Relaxed structures from a DFT study of these cases:
- HfCl4 adsorbed on a full inhibitor layer of trichloro(propyl)silane (bound by Si(nPr)Cl3 + H* → SiC3H7Cl2* + HCl; 2.5 per nm²) on amorphous HfO2 with 6.7 OH per nm²
- the reaction HfCl4 → HfCl3* + Cl* at a full inhibitor layer of trichloro(propyl)silane (bound by Si(nPr)Cl3 + H* → SiC3H7Cl2* + HCl; 2.5 per nm²) on amorphous HfO2 with 6.7 OH per nm²
- the reaction O-H* + HfCl4 → O-HfCl3* + HCl at a full inhibitor layer of trichloro(propyl)silane (bound by Si(nPr)Cl3 + H* → SiC3H7Cl2* + HCl; 2.5 per nm²) on amorphous HfO2 with 6.7 OH per nm²
- the reaction O-[C3H7Cl2Si]* + HfCl4 → O-HfCl3* + [C3H7Cl2Si]Cl* at a full inhibitor layer of trichloro(propyl)silane (bound by Si(nPr)Cl3 + H* → SiC3H7Cl2* + HCl; 2.5 per nm²) on amorphous HfO2 with 6.7 OH per nm²
- HfCl4 adsorbed on a full inhibitor layer of trichloro(propyl)silane (bound by Si(nPr)Cl3 + H* → SiC3H7Cl2* + HCl; 2.5 per nm²), less one molecule per cell, on amorphous HfO2 with 6.7 OH per nm²
- the reaction O-H* + HfCl4 → O-HfCl3* + HCl at a full inhibitor layer of trichloro(propyl)silane (bound by Si(nPr)Cl3 + H* → SiC3H7Cl2* + HCl; 2.5 per nm²), less one molecule per cell, on amorphous HfO2 with 6.7 OH per nm²
- the reaction O-[C3H7Cl2Si]* + HfCl4 → O-HfCl3* + [C3H7Cl2Si]Cl* at a full inhibitor layer of trichloro(propyl)silane (bound by Si(nPr)Cl3 + H* → SiC3H7Cl2* + HCl; 2.5 per nm²), less one molecule per cell, on amorphous HfO2 with 6.7 OH per nm²

They can include metastable forms and reference structures, such as a clean host or a free molecule. Learned potentials proposed many of the starting structures, and made any amorphous part.

A slab (C6Cl8H26Hf29O63Si2), relaxed in r2SCAN+rVV10 with the first 49 atoms held:
134
Lattice="11.0452 0 0 -0.3012 10.8186 0 0 0 30" pbc="T T F"
H 3.936 6.808 6
O 4.147 7.473 6.655
H 0.503 1.544 7.021
H 2.618 3.776 7.005
O 1.034 0.885 7.479
O 1.971 3.436 7.627
H 6.892 8.544 7.691
O 1.544 9.102 7.87
O 9.528 8.735 8.066
Hf 3.057 7.979 8.209
H 4.377 10.627 8.22
O 2.018 6.307 8.3
O 4.565 9.685 8.312
O 6.901 8.257 8.61
Hf -0.088 9.996 8.559
O 10.165 4.413 8.75
Hf 2.333 1.742 8.914
O 4.261 1.958 8.916
Hf 1.026 4.792 8.981
H 6.879 6.044 8.958
O 9.872 0.572 9.287
O 6.962 5.309 9.578
O 7.571 2.533 9.751
Hf 8.725 8.243 9.782
O 1.72 0.124 9.932
Hf 5.617 9.168 10.042
O 1.548 3.061 10.13
Hf 8.717 4.309 10.109
O 3.958 7.954 10.117
Hf 5.618 2.347 10.356
O 9.403 6.454 10.389
O 10.53 9.066 10.431
O 5.564 0.263 10.567
Hf 8.797 1.012 10.78
O 7.66 9.826 10.836
O 0.983 5.385 10.872
O 5.046 4.194 10.951
O 6.887 7.56 10.973
O 9.74 2.813 11.216
Hf 6.206 5.764 11.69
O 1.466 8.172 11.661
Hf 0.733 10.249 11.7
Hf -0.152 6.857 11.828
Hf 0.517 3.438 11.92
O 7.726 4.499 11.956
O 4.279 2.079 12.061
O 6.846 1.814 12.203
Hf 3.387 7.977 12.179
O 5.192 9.052 12.168
O 9.953 0.163 12.265
O 0.979 1.472 12.319
O 4.17 6.114 12.337
Hf 5.172 0.303 12.64
O 10.289 5.06 12.613
O 2.8 10.178 12.561
Hf 7.392 8.703 12.748
Hf 4.019 3.985 12.759
O 9.43 8.107 12.786
O 2.091 3.863 13.174
O 6.777 6.89 13.475
O 6.688 10.461 13.507
Hf 7.49 3.143 13.603
O 5.771 4.265 13.58
O 0.455 9.915 13.715
O 0.419 6.836 13.947
Hf 10.782 1.072 13.977
O -0.046 3.179 14.138
O 8.863 1.736 14.228
O 3.048 8.111 14.249
O 4.434 0.174 14.542
Hf 10.205 5.132 14.609
Hf 10.154 8.612 14.734
Hf 2.257 10.115 14.729
O 8.281 4.71 14.761
H 5.746 4.964 14.781
O 7.975 8.794 14.826
O 1.62 1.218 15.007
O 6.573 1.903 15.082
O 3.108 5.192 15.056
Hf 7.927 0.156 15.152
O 3.882 2.864 15.237
Hf 1.83 3.278 15.163
Hf 7.402 6.757 15.423
Hf 1.924 6.869 15.385
O 9.645 10.534 15.375
O 9.459 6.859 15.565
O 5.796 5.427 15.709
O 1.04 8.686 15.825
O 0.703 5.066 16.01
Hf 4.959 1.363 16.077
Hf 4.225 4.759 16.749
O 6.387 7.922 16.731
O 6.218 10.72 16.673
O 3.066 10.782 16.804
H 6.124 9.76 16.891
Cl 10.611 2.658 17.056
O 2.928 6.438 17.183
O 2.358 3.588 17.298
H 5.75 7.481 17.308
H 0.493 0.186 17.409
O 5.04 2.92 17.524
Cl 8.045 5.323 17.835
H 2.665 2.864 17.879
H 3.001 6.923 18.016
H 0.309 9.358 17.971
Hf 0.67 4.646 18.228
C 0.535 10.389 18.249
O 5.148 5.646 18.337
Si 2.367 10.534 18.252
H 5.453 2.928 18.402
Cl -0.014 6.906 18.389
H 9.268 0.386 18.493
H 9.085 9.542 19.098
Si 6.467 5.529 19.215
Cl 3.318 8.939 19.174
C 9.322 10.587 19.323
Cl 3.183 1.33 19.465
C -0.224 10.778 19.518
H 6.824 7.845 19.746
H 0.277 1.004 19.771
Cl 2.388 4.89 19.881
Cl 10.306 3.888 19.97
H 9.065 0.065 20.213
Cl 6.476 3.744 20.264
H 8.977 6.761 20.441
C 6.827 6.929 20.351
H 0.121 10.176 20.365
H 5.97 7.006 21.032
C 8.136 6.806 21.138
H 8.339 8.917 21.584
H 8.149 5.859 21.685
C 8.332 7.961 22.11
H 9.278 7.864 22.645
H 7.529 7.993 22.849

A slab (C6Cl8H26Hf29O63Si2), relaxed in r2SCAN+rVV10 with the first 49 atoms held:
134
Lattice="11.0452 0 0 -0.3012 10.8186 0 0 0 30" pbc="T T F"
H 3.936 6.808 6
O 4.147 7.473 6.655
H 0.503 1.544 7.021
H 2.618 3.776 7.005
O 1.034 0.885 7.479
O 1.971 3.436 7.627
H 6.892 8.544 7.691
O 1.544 9.102 7.87
O 9.528 8.735 8.066
Hf 3.057 7.979 8.209
H 4.377 10.627 8.22
O 2.018 6.307 8.3
O 4.565 9.685 8.312
O 6.901 8.257 8.61
Hf -0.088 9.996 8.559
O 10.165 4.413 8.75
Hf 2.333 1.742 8.914
O 4.261 1.958 8.916
Hf 1.026 4.792 8.981
H 6.879 6.044 8.958
O 9.872 0.572 9.287
O 6.962 5.309 9.578
O 7.571 2.533 9.751
Hf 8.725 8.243 9.782
O 1.72 0.124 9.932
Hf 5.617 9.168 10.042
O 1.548 3.061 10.13
Hf 8.717 4.309 10.109
O 3.958 7.954 10.117
Hf 5.618 2.347 10.356
O 9.403 6.454 10.389
O 10.53 9.066 10.431
O 5.564 0.263 10.567
Hf 8.797 1.012 10.78
O 7.66 9.826 10.836
O 0.983 5.385 10.872
O 5.046 4.194 10.951
O 6.887 7.56 10.973
O 9.74 2.813 11.216
Hf 6.206 5.764 11.69
O 1.466 8.172 11.661
Hf 0.733 10.249 11.7
Hf -0.152 6.857 11.828
Hf 0.517 3.438 11.92
O 7.726 4.499 11.956
O 4.279 2.079 12.061
O 6.846 1.814 12.203
Hf 3.387 7.977 12.179
O 5.192 9.052 12.168
O 9.954 0.164 12.264
O 0.979 1.472 12.319
O 4.17 6.114 12.337
Hf 5.172 0.303 12.64
O 10.288 5.06 12.612
O 2.8 10.178 12.561
Hf 7.392 8.703 12.748
Hf 4.018 3.984 12.759
O 9.43 8.108 12.785
O 2.09 3.864 13.174
O 6.778 6.89 13.475
O 6.688 10.461 13.508
Hf 7.49 3.143 13.603
O 5.771 4.265 13.58
O 0.455 9.915 13.714
O 0.42 6.836 13.946
Hf 10.782 1.072 13.977
O -0.047 3.179 14.138
O 8.863 1.736 14.228
O 3.048 8.112 14.249
O 4.433 0.174 14.542
Hf 10.206 5.132 14.608
Hf 10.154 8.613 14.733
Hf 2.257 10.116 14.729
O 8.281 4.71 14.761
H 5.746 4.965 14.78
O 7.975 8.795 14.826
O 1.62 1.218 15.007
O 6.572 1.903 15.081
O 3.108 5.192 15.056
Hf 7.926 0.156 15.153
O 3.881 2.864 15.236
Hf 1.829 3.279 15.164
Hf 7.402 6.757 15.423
Hf 1.925 6.87 15.383
O 9.645 10.535 15.375
O 9.46 6.86 15.563
O 5.797 5.427 15.708
O 1.04 8.687 15.822
O 0.702 5.066 16.01
Hf 4.958 1.363 16.077
Hf 4.225 4.761 16.749
O 6.385 7.924 16.727
O 6.215 10.72 16.672
O 3.065 10.782 16.805
H 6.12 9.76 16.89
Cl 10.614 2.659 17.051
O 2.929 6.441 17.182
O 2.359 3.59 17.298
H 5.748 7.482 17.304
H 0.499 0.209 17.428
O 5.044 2.923 17.523
Cl 8.047 5.332 17.835
H 2.665 2.866 17.879
H 0.311 9.366 17.944
H 3.002 6.927 18.016
Hf 0.67 4.647 18.229
O 5.149 5.649 18.336
C 0.539 10.388 18.251
Si 2.37 10.533 18.254
H 5.458 2.932 18.4
Cl -0.01 6.91 18.383
H 9.286 0.415 18.502
H 9.068 9.548 19.052
Si 6.467 5.536 19.216
Cl 3.325 8.939 19.174
C 9.32 10.582 19.314
Cl 3.187 1.333 19.463
C -0.224 10.742 19.53
H 6.792 7.858 19.748
H 0.29 0.954 19.826
Cl 2.387 4.892 19.881
Cl 10.298 3.897 19.966
H 9.06 0.038 20.208
Cl 6.482 3.752 20.264
C 6.821 6.939 20.349
H 8.976 6.824 20.406
H 0.104 10.099 20.354
H 5.973 6.999 21.043
C 8.145 6.839 21.116
H 8.286 8.951 21.585
H 8.19 5.886 21.652
C 8.324 7.989 22.098
H 9.285 7.918 22.611
H 7.537 7.984 22.856

A slab (C6Cl4H26Hf28O63Si2), relaxed in r2SCAN+rVV10 with the first 49 atoms held:
129
Lattice="11.0452 0 0 -0.3012 10.8186 0 0 0 30" pbc="T T F"
H 3.936 6.808 6
O 4.147 7.473 6.655
H 0.503 1.544 7.021
H 2.618 3.776 7.005
O 1.034 0.885 7.479
O 1.971 3.436 7.627
H 6.892 8.544 7.691
O 1.544 9.102 7.87
O 9.528 8.735 8.066
Hf 3.057 7.979 8.209
H 4.377 10.627 8.22
O 2.018 6.307 8.3
O 4.565 9.685 8.312
O 6.901 8.257 8.61
Hf -0.088 9.996 8.559
O 10.165 4.413 8.75
Hf 2.333 1.742 8.914
O 4.261 1.958 8.916
Hf 1.026 4.792 8.981
H 6.879 6.044 8.958
O 9.872 0.572 9.287
O 6.962 5.309 9.578
O 7.571 2.533 9.751
Hf 8.725 8.243 9.782
O 1.72 0.124 9.932
Hf 5.617 9.168 10.042
O 1.548 3.061 10.13
Hf 8.717 4.309 10.109
O 3.958 7.954 10.117
Hf 5.618 2.347 10.356
O 9.403 6.454 10.389
O 10.53 9.066 10.431
O 5.564 0.263 10.567
Hf 8.797 1.012 10.78
O 7.66 9.826 10.836
O 0.983 5.385 10.872
O 5.046 4.194 10.951
O 6.887 7.56 10.973
O 9.74 2.813 11.216
Hf 6.206 5.764 11.69
O 1.466 8.172 11.661
Hf 0.733 10.249 11.7
Hf -0.152 6.857 11.828
Hf 0.517 3.438 11.92
O 7.726 4.499 11.956
O 4.279 2.079 12.061
O 6.846 1.814 12.203
Hf 3.387 7.977 12.179
O 5.192 9.052 12.168
O 9.971 0.174 12.261
O 4.181 6.124 12.347
O 0.999 1.49 12.35
Hf 5.164 0.302 12.638
O 10.296 5.044 12.602
O 2.786 10.19 12.563
Hf 7.383 8.703 12.743
Hf 4.04 3.955 12.818
O 9.409 8.115 12.773
O 2.075 3.973 13.151
O 6.778 6.893 13.486
O 6.691 10.467 13.491
Hf 7.501 3.161 13.593
O 5.81 4.315 13.592
O 0.455 9.917 13.727
O 0.373 6.903 13.916
Hf 10.793 1.076 13.994
O -0.058 3.16 14.223
O 3.007 8.114 14.236
O 8.867 1.741 14.26
O 4.443 0.079 14.553
Hf 10.219 5.17 14.586
Hf 10.139 8.612 14.724
Hf 2.245 10.085 14.74
O 8.285 4.709 14.807
O 7.969 8.797 14.823
O 3.901 2.813 14.923
H 5.774 4.944 14.878
O 6.557 1.904 15.031
Hf 7.912 0.155 15.141
O 1.572 1.232 15.094
Hf 1.869 3.347 15.128
O 3.21 5.22 15.087
Hf 7.41 6.74 15.411
Hf 1.906 6.819 15.371
O 9.636 10.54 15.396
O 9.462 6.872 15.612
O 0.766 5.065 15.787
O 5.839 5.396 15.805
O 1.02 8.648 15.86
Hf 4.909 1.426 15.974
O 6.203 10.789 16.671
O 3.369 0.015 16.839
Hf 4.186 4.849 16.839
O 6.446 7.895 16.774
H 6.083 9.845 16.914
O 2.481 3.575 17.173
O 2.978 6.587 17.17
H 5.79 7.463 17.333
H 0.525 0.572 17.427
O 5.083 2.962 17.441
H 2.617 2.874 17.824
H 0.202 9.687 17.758
H 3.024 7.154 17.949
Cl 8.11 5.333 18.087
C 0.484 10.649 18.195
H 5.559 2.921 18.28
Si 2.325 10.66 18.26
H 9.309 0.913 18.453
O 5.109 5.651 18.484
H 8.892 9.998 18.772
C 9.539 0.132 19.185
Si 6.448 5.569 19.338
Cl 3.071 8.994 19.264
C 11.037 0.096 19.475
Cl 3.223 1.398 19.514
H 6.612 7.913 19.794
H 0.3 1.046 19.921
H 8.96 0.344 20.085
H -0.093 10.14 20.217
Cl 6.434 3.809 20.442
C 6.74 7.026 20.429
H 8.893 7.1 20.401
C 8.092 7.083 21.146
H 5.918 7.05 21.155
H 8.06 9.222 21.481
H 8.238 6.171 21.734
C 8.206 8.303 22.052
H 9.187 8.354 22.529
H 7.45 8.279 22.839

A slab (C6Cl8H26Hf29O63Si2), relaxed in r2SCAN+rVV10 with the first 49 atoms held:
134
Lattice="11.0452 0 0 -0.3012 10.8186 0 0 0 30" pbc="T T F"
H 3.936 6.808 6
O 4.147 7.473 6.655
H 0.503 1.544 7.021
H 2.618 3.776 7.005
O 1.034 0.885 7.479
O 1.971 3.436 7.627
H 6.892 8.544 7.691
O 1.544 9.102 7.87
O 9.528 8.735 8.066
Hf 3.057 7.979 8.209
H 4.377 10.627 8.22
O 2.018 6.307 8.3
O 4.565 9.685 8.312
O 6.901 8.257 8.61
Hf -0.088 9.996 8.559
O 10.165 4.413 8.75
Hf 2.333 1.742 8.914
O 4.261 1.958 8.916
Hf 1.026 4.792 8.981
H 6.879 6.044 8.958
O 9.872 0.572 9.287
O 6.962 5.309 9.578
O 7.571 2.533 9.751
Hf 8.725 8.243 9.782
O 1.72 0.124 9.932
Hf 5.617 9.168 10.042
O 1.548 3.061 10.13
Hf 8.717 4.309 10.109
O 3.958 7.954 10.117
Hf 5.618 2.347 10.356
O 9.403 6.454 10.389
O 10.53 9.066 10.431
O 5.564 0.263 10.567
Hf 8.797 1.012 10.78
O 7.66 9.826 10.836
O 0.983 5.385 10.872
O 5.046 4.194 10.951
O 6.887 7.56 10.973
O 9.74 2.813 11.216
Hf 6.206 5.764 11.69
O 1.466 8.172 11.661
Hf 0.733 10.249 11.7
Hf -0.152 6.857 11.828
Hf 0.517 3.438 11.92
O 7.726 4.499 11.956
O 4.279 2.079 12.061
O 6.846 1.814 12.203
Hf 3.387 7.977 12.179
O 5.192 9.052 12.168
O 9.965 0.168 12.254
O 0.996 1.487 12.344
O 4.173 6.122 12.34
Hf 5.167 0.301 12.636
O 10.276 5.048 12.606
O 2.786 10.184 12.556
Hf 7.387 8.705 12.747
Hf 4.041 3.966 12.815
O 9.427 8.099 12.79
O 2.073 3.981 13.169
O 6.753 6.905 13.47
O 6.691 10.463 13.508
Hf 7.474 3.148 13.597
O 5.795 4.305 13.614
O 0.45 9.911 13.722
O 0.426 6.84 13.932
Hf 10.758 1.059 13.978
O -0.058 3.152 14.167
O 8.847 1.731 14.261
O 3.058 8.139 14.261
O 4.445 0.111 14.533
Hf 10.192 5.11 14.584
Hf 10.159 8.601 14.741
Hf 2.251 10.092 14.743
O 8.262 4.712 14.786
O 7.97 8.782 14.824
O 3.844 2.778 14.904
O 6.542 1.899 15.042
H 5.755 4.956 14.962
O 1.55 1.22 15.066
Hf 1.87 3.244 15.081
O 3.272 5.282 15.086
Hf 7.905 0.144 15.168
Hf 7.434 6.731 15.387
Hf 1.943 6.844 15.361
O 9.627 10.526 15.371
O 9.482 6.83 15.573
O 0.777 5.038 15.828
O 1.024 8.655 15.835
O 5.844 5.431 15.861
Hf 4.895 1.426 15.988
O 6.483 0.011 16.698
O 3.342 0.005 16.752
Hf 4.154 4.942 16.896
O 6.683 7.769 16.906
H 6.058 9.95 17.099
O 2.428 3.537 17.208
O 2.441 6.219 17.341
H 0.372 0.41 17.363
O 5.044 3.065 17.378
Cl 10.294 3.262 17.456
H 6.101 7.33 17.541
H 2.612 2.811 17.831
H 5.816 3.137 17.961
Hf 0.898 5.052 17.96
H 9.382 9.563 18.055
H 0.835 8.941 18.195
Si 2.751 10.367 18.291
C 0.292 0.11 18.412
H 9.185 0.391 18.502
O 4.966 5.816 18.497
Cl 10.457 6.74 18.6
Cl 4.096 8.889 18.746
C 1.047 9.867 18.733
C 9.625 10.425 18.683
H 0.475 1.01 19.007
Cl 7.603 4.63 19.031
Cl 3.565 1.204 19.433
H 6.845 8.373 19.387
H 9.522 10.102 19.721
Si 5.877 5.5 19.791
H 1.046 9.614 19.799
Cl 1.585 4.26 20.094
H 8.149 7.703 20.332
C 7.12 8.066 20.4
Cl 4.994 4.028 20.92
C 6.211 6.935 20.894
H 7.679 10.085 20.999
H 2.036 6.27 21.139
H 5.212 7.328 21.13
C 7.038 9.268 21.333
H 6.014 9.646 21.382
Cl 2.29 7.406 21.704
H 6.595 6.531 21.838
H 7.339 8.996 22.347

A slab (C6Cl7H25Hf29O63Si2), relaxed in r2SCAN+rVV10 with the first 49 atoms held:
132
Lattice="11.0452 0 0 -0.3012 10.8186 0 0 0 30" pbc="T T F"
H 3.936 6.808 6
O 4.147 7.473 6.655
H 0.503 1.544 7.021
H 2.618 3.776 7.005
O 1.034 0.885 7.479
O 1.971 3.436 7.627
H 6.892 8.544 7.691
O 1.544 9.102 7.87
O 9.528 8.735 8.066
Hf 3.057 7.979 8.209
H 4.377 10.627 8.22
O 2.018 6.307 8.3
O 4.565 9.685 8.312
O 6.901 8.257 8.61
Hf -0.088 9.996 8.559
O 10.165 4.413 8.75
Hf 2.333 1.742 8.914
O 4.261 1.958 8.916
Hf 1.026 4.792 8.981
H 6.879 6.044 8.958
O 9.872 0.572 9.287
O 6.962 5.309 9.578
O 7.571 2.533 9.751
Hf 8.725 8.243 9.782
O 1.72 0.124 9.932
Hf 5.617 9.168 10.042
O 1.548 3.061 10.13
Hf 8.717 4.309 10.109
O 3.958 7.954 10.117
Hf 5.618 2.347 10.356
O 9.403 6.454 10.389
O 10.53 9.066 10.431
O 5.564 0.263 10.567
Hf 8.797 1.012 10.78
O 7.66 9.826 10.836
O 0.983 5.385 10.872
O 5.046 4.194 10.951
O 6.887 7.56 10.973
O 9.74 2.813 11.216
Hf 6.206 5.764 11.69
O 1.466 8.172 11.661
Hf 0.733 10.249 11.7
Hf -0.152 6.857 11.828
Hf 0.517 3.438 11.92
O 7.726 4.499 11.956
O 4.279 2.079 12.061
O 6.846 1.814 12.203
Hf 3.387 7.977 12.179
O 5.192 9.052 12.168
O 9.964 0.168 12.254
O 0.996 1.487 12.344
O 4.174 6.122 12.34
Hf 5.166 0.302 12.635
O 10.279 5.048 12.609
O 2.786 10.184 12.555
Hf 7.388 8.706 12.746
Hf 4.042 3.967 12.818
O 9.426 8.1 12.788
O 2.073 3.981 13.165
O 6.754 6.905 13.47
O 6.692 10.464 13.507
Hf 7.476 3.15 13.597
O 5.797 4.306 13.615
O 0.45 9.911 13.72
O 0.423 6.845 13.934
Hf 10.76 1.058 13.978
O -0.057 3.151 14.168
O 8.848 1.731 14.26
O 3.059 8.14 14.259
O 4.444 0.108 14.533
Hf 10.194 5.111 14.59
Hf 10.159 8.599 14.74
Hf 2.25 10.09 14.741
O 8.263 4.712 14.785
O 7.97 8.783 14.822
O 3.846 2.776 14.897
O 6.544 1.9 15.045
H 5.76 4.952 14.963
O 1.551 1.219 15.065
Hf 1.871 3.245 15.079
O 3.277 5.28 15.078
Hf 7.906 0.144 15.166
Hf 7.43 6.734 15.386
Hf 1.947 6.843 15.362
O 9.629 10.525 15.371
O 9.478 6.832 15.574
O 0.785 5.041 15.824
O 1.027 8.656 15.834
O 5.847 5.427 15.862
Hf 4.895 1.424 15.985
O 6.478 0 16.693
O 3.343 0.002 16.756
Hf 4.153 4.94 16.893
O 6.656 7.786 16.889
H 6.057 9.926 17.068
O 2.426 3.538 17.2
H 0.357 0.476 17.346
O 2.456 6.225 17.331
O 5.037 3.058 17.38
Cl 10.281 3.299 17.452
H 6.078 7.344 17.524
H 2.608 2.821 17.834
H 5.795 3.119 17.981
Hf 0.909 5.063 17.974
H 9.338 9.658 18.058
H 0.771 8.998 18.184
Si 2.721 10.379 18.29
C 0.27 0.184 18.396
H 9.168 0.504 18.471
O 4.971 5.814 18.495
Cl 10.471 6.773 18.582
C 1.002 9.921 18.721
C 9.593 10.529 18.67
Cl 4.006 8.854 18.777
H 0.472 1.083 18.987
Cl 7.638 4.68 18.993
Cl 3.565 1.197 19.441
H 6.781 8.392 19.376
H 9.479 10.229 19.714
Si 5.901 5.497 19.772
H 0.989 9.674 19.789
Cl 1.629 4.297 20.078
H 8.123 7.732 20.274
C 7.091 8.081 20.377
Cl 5.069 3.99 20.895
C 6.215 6.931 20.887
H 7.64 10.104 20.969
H 5.214 7.306 21.142
C 7.022 9.276 21.32
H 5.996 9.641 21.402
H 6.627 6.532 21.82
H 7.359 9.004 22.323

A slab (C6Cl4H26Hf28O63Si2), relaxed in r2SCAN+rVV10 with the first 49 atoms held:
129
Lattice="11.0452 0 0 -0.3012 10.8186 0 0 0 30" pbc="T T F"
H 3.936 6.808 6
O 4.147 7.473 6.655
H 0.503 1.544 7.021
H 2.618 3.776 7.005
O 1.034 0.885 7.479
O 1.971 3.436 7.627
H 6.892 8.544 7.691
O 1.544 9.102 7.87
O 9.528 8.735 8.066
Hf 3.057 7.979 8.209
H 4.377 10.627 8.22
O 2.018 6.307 8.3
O 4.565 9.685 8.312
O 6.901 8.257 8.61
Hf -0.088 9.996 8.559
O 10.165 4.413 8.75
Hf 2.333 1.742 8.914
O 4.261 1.958 8.916
Hf 1.026 4.792 8.981
H 6.879 6.044 8.958
O 9.872 0.572 9.287
O 6.962 5.309 9.578
O 7.571 2.533 9.751
Hf 8.725 8.243 9.782
O 1.72 0.124 9.932
Hf 5.617 9.168 10.042
O 1.548 3.061 10.13
Hf 8.717 4.309 10.109
O 3.958 7.954 10.117
Hf 5.618 2.347 10.356
O 9.403 6.454 10.389
O 10.53 9.066 10.431
O 5.564 0.263 10.567
Hf 8.797 1.012 10.78
O 7.66 9.826 10.836
O 0.983 5.385 10.872
O 5.046 4.194 10.951
O 6.887 7.56 10.973
O 9.74 2.813 11.216
Hf 6.206 5.764 11.69
O 1.466 8.172 11.661
Hf 0.733 10.249 11.7
Hf -0.152 6.857 11.828
Hf 0.517 3.438 11.92
O 7.726 4.499 11.956
O 4.279 2.079 12.061
O 6.846 1.814 12.203
Hf 3.387 7.977 12.179
O 5.192 9.052 12.168
O 9.973 0.179 12.261
O 1.004 1.495 12.356
O 4.182 6.131 12.353
Hf 5.157 0.302 12.639
O 10.295 5.046 12.609
O 2.783 10.191 12.567
Hf 7.385 8.707 12.74
Hf 4.036 3.944 12.82
O 9.414 8.111 12.779
O 2.065 4.021 13.156
O 6.778 6.9 13.476
O 6.688 10.469 13.492
Hf 7.493 3.167 13.588
O 5.808 4.33 13.595
O 0.452 9.917 13.728
O 0.38 6.896 13.928
Hf 10.787 1.078 13.996
O -0.052 3.16 14.226
O 2.999 8.109 14.245
O 8.858 1.748 14.271
O 4.447 0.068 14.557
Hf 10.231 5.165 14.596
Hf 10.141 8.614 14.729
Hf 2.238 10.091 14.747
O 3.868 2.775 14.772
O 8.29 4.714 14.811
O 7.969 8.794 14.819
H 5.752 4.969 14.893
O 6.536 1.914 15.016
Hf 7.898 0.159 15.144
O 1.565 1.228 15.1
Hf 1.882 3.345 15.118
O 3.221 5.222 15.155
Hf 7.432 6.738 15.392
Hf 1.904 6.823 15.387
O 9.625 10.542 15.384
O 9.476 6.869 15.628
O 0.775 5.049 15.81
O 5.832 5.437 15.811
Hf 4.862 1.482 15.936
O 1.012 8.657 15.867
O 6.49 0.04 16.682
O 3.371 0.054 16.835
O 6.583 7.842 16.847
Hf 4.209 4.929 16.907
H 6.059 9.951 17.014
O 2.638 3.491 17.139
O 2.937 6.63 17.227
H 0.267 0.44 17.327
O 5.218 3.068 17.348
H 5.919 7.437 17.417
H 6.148 3.203 17.582
H 2.633 2.855 17.866
H 3.076 7.231 17.968
Cl 7.981 4.875 18.143
H 9.325 9.561 18.06
H 0.789 9.037 18.182
C 0.182 0.173 18.384
H 9.061 0.381 18.41
Si 2.68 10.516 18.356
O 5.141 5.752 18.533
C 0.964 9.965 18.737
C 9.524 10.457 18.655
H 0.341 1.09 18.962
Cl 4.005 9.071 19.06
H 7.245 7.894 19.335
Si 6.473 5.623 19.409
Cl 3.385 1.37 19.523
H 9.736 7.413 19.746
H 9.398 10.191 19.708
H 0.934 9.721 19.805
C 7.005 7.223 20.17
H 9.535 5.78 20.371
C 9.498 6.835 20.644
H 6.088 7.622 20.623
Cl 6.246 4.177 20.853
C 8.137 7.228 21.204
H 10.285 7.016 21.378
H 8.199 8.238 21.623
H 7.876 6.569 22.037
